Simulation summary

| Compound | Space group | Case | Functional | Remark | Calculated smallest direct gap [eV] |
|---|---|---|---|---|---|
| InLiSSe | I2₁2₁2₁, orthorhombic | +1.5% strain applied along the [100] axis | hybrid DFT (HSE06) | - | 2.895 |
| Mg3Zn3S4Te2 | P3m1 | - | DFT (LDA) | doubtful: the cell isn't fully relaxed | 0.025 |